DFT results

Q: What does r²SCAN give for SrPtRh2O6 (Cmmm)?
A: The largest site-resolved magnetic moment is 0.34 μB, the μ_0M is 0.14 T, the magnitude of the spin polarisation P at the Fermi energy is 1 % and the energy of the lowest non-ferromagnetic order relative to the ferromagnetic state is 13 meV per magnetic atom.

Q: What does r²SCAN+rVV10 give for tetragonal La₂AcTl (No. 131) (remark: the magnetic order is undecided)?
A: The largest site-resolved magnetic moment is 0.22 μB, the μ_0M is 0.08 T, the magnitude of the spin polarisation P at the Fermi energy is 11 % and the energy of the lowest non-ferromagnetic order relative to the ferromagnetic state is 2.2 meV per magnetic atom.